Calculated properties

IrCuB (space group Fdd2), (010) surface, 9.9 Å film; HSE06; work function 5.3 eV
MoRu₂, slab cut parallel to the (0001) plane, about 13 Å thick, with Ni for the outermost Ru; LDA; work function 4.6 eV
Mg₃ZnAl₃Ge₂(10-10) surface (space group P-62m), 17.5 Å film; HSE06; work function 3.8 eV
Ca2Au2Al, (100) film, about 15 Å thick (on the ordered crystal's own axes); N12; work function 2.4 eV
SrScIn, slab cut parallel to the (100) plane, about 7 Å thick (on the ordered crystal's own axes); r2SCAN; work function 3.3 eV
V₂Mo₁₃(100) surface (space group P-1), 10.2 Å film; r2SCAN; work function 3.9 eV
V₂Fe(11-20) surface (space group P-3m1), 8.1 Å film; r2SCAN; work function 4.7 eV
NbMo₄(100) surface (space group I4/m), 10.6 Å film; HISS; work function 4.3 eV
L12 trinickel silicide(311) surface, 6.3 Å film; LDA; work function 4.9 eV
ZrMo₂SiC₄(11-20) surface (space group P3m1), 6.8 Å film; r2SCAN; work function 4.0 eV
Ca₃Pd₂Au(110) surface (space group P4/mmm), 9.9 Å film; SCAN+rVV10; work function 3.0 eV
AuAl (space group Pnma), (100) surface, 15.5 Å film; HSE06; work function 4.3 eV